Si(100)-(2×1), with one NH2 and one H on each dimer, and every NH2 on the same side of the row, reaction Si-H* + RuCp2 → Si-Ru(C5H5)* + CpH (RuCp2 = bis(cyclopentadienyl)ruthenium), 1.18 nm² cell, gas at 10 Pa / transition-state theory on r²SCAN+rVV10 (remark: this method missed its lab check on sticking probabilities) / log10 of the pre-exponential factor for the reaction from the adsorbed state in s⁻¹ at 250 °C 13.6 / log10 of the first-order rate constant for reaction of the adsorbed species, in s⁻¹, at 250 °C -8.0
monoclinic HfO2(001) after amination to coverages of 3.8 nm⁻² bridging NH2 and 3.8 nm⁻² bridging OH, reaction MoO2Cl2 → MoO2Cl(H)* + Cl* (addition of the surface's O-H to its oxo ligand, with what it took from the surface in brackets, in which further bonds part too), slab cell with a surface area of 1.06 nm² / HSE06-D3(BJ)//r²SCAN+rVV10 (remark: r2SCAN+rVV10 missed its lab check on barriers; a lower path may exist; the saddle may be that of another motion; the slab has a lower form) / activation energy from the adsorbed state 1.46 eV / ETS − E(separated reactants) -0.68 eV
amorphous Al2O3 with 7.2 OH per nm², reaction C8H11O3Si* + H2 → C8H12O3Si + H* at a full inhibitor layer of trimethoxy(phenyl)silane (bound by SiPh(OMe)3 + H* → SiC8H11O2* + CH4O; 1.8 per nm²), 1.11 nm² cell / HSE06-D3(BJ)//r²SCAN+rVV10 (remark: r2SCAN+rVV10 missed its lab check on layers' densities and losses; one patch of a glass that a learned potential made; other bonds change too; the slab has a lower form) / energy change of reaction from isolated reactants to adsorbed products 1.13 eV / reaction energy from the separated reactants to the separated products 3.04 eV / desorption energy of the gaseous by-product 1.91 eV
bare TiN(100), Mo(CO)6 adsorbed on a full inhibitor layer of hexafluoroacetylacetone (enol) (bound by Hhfac → C5HO2F6* + ½ H2; 2.8 per nm²), 1.78 nm² cell / optB88-vdW//r²SCAN+rVV10 (remark: not checked against measurements; its electronic state is in doubt) / adsorption energy for molecular (undissociated) adsorption, negative if favourable -0.54 eV
W native oxide, modeled as a-WO3 with 4.1 OH/nm², reaction O-[C5H13O2Si]* + MoO2Cl2 → O-MoO2Cl* + [C5H13O2Si]Cl at a full inhibitor layer of trimethoxy(propyl)silane (bound by Si(nPr)(OMe)3 + H* → SiC5H13O2* + CH4O; 2.0 per nm²), at a gas pressure of 10 Pa, in a 1.46 nm² simulation cell / transition-state theory on rev-vdW-DF2//r²SCAN+rVV10 (remark: not checked against measurements; an unconfirmed saddle; one patch of a glass that a learned potential made; the separated products may be too high; with estimated vibrations) / log10 of the site-normalized net reaction rate in s⁻¹ at 250 °C, with competing channels neglected -12.6 / log10 of the site-normalized net reaction rate in s⁻¹ at 400 °C, with competing channels neglected -10.0 / log10 of the site-normalized net reaction rate in s⁻¹ at 550 °C, with competing channels neglected -8.3
Mo(110)-(2×1)-O (0.5 ML, threefold hollow sites), reaction [C6H6N]* + Hf(NMe2)4 → NMe2* + [C6H6N]Hf(NMe2)3 (Hf(NMe2)4 = tetrakis(dimethylamido)hafnium) at a full inhibitor layer of aniline (bound by aniline → C6H6N* + ½ H2; 3.9 per nm²), at a gas pressure of 10 Pa, in a 1.82 nm² simulation cell / transition-state theory on r²SCAN+rVV10 (remark: not checked against measurements; from a constrained structure, not a true saddle; with estimated vibrations) / log10 of the pre-exponential factor for the reaction from the adsorbed state in s⁻¹ at 250 °C 7.8 / log10 of the first-order rate constant for reaction of the adsorbed species, in s⁻¹, at 250 °C -28.8
bare Cu(111), reaction [C2H3O2]* + Ru(PhEt)(Et-chd) → [C2H3O2]Ru(PhEt)* + Et-chd (Ru(PhEt)(Et-chd) = (1-ethyl-1,4-cyclohexadiene)(ethylbenzene)ruthenium) at a full inhibitor layer of acetic acid (bound by AcOH → C2H3O2* + ½ H2; 6.7 per nm²), 1.48 nm² cell / rev-vdW-DF2//r²SCAN+rVV10 (remark: not checked against measurements; from a constrained structure, not a true saddle; the true top may be higher) / ETS − E(separated reactants) 1.65 eV / activation energy from the adsorbed state 2.15 eV
pristine Pt(111), reaction MoCl5 → MoCl4* + Cl* at a full inhibitor layer of pyridine (bound by pyridine → C5H4N* + ½ H2; 4.2 per nm²), slab cell with a surface area of 1.67 nm² / r²SCAN+rVV10 / Bader atomic charge of the Pt atom taking part in the reaction, at the transition state 0.11 e / Bader atomic charge of the Mo atom taking part in the reaction, at the transition state 1.68 e / Bader atomic charge of the Cl atom taking part in the reaction, at the transition state -0.52 e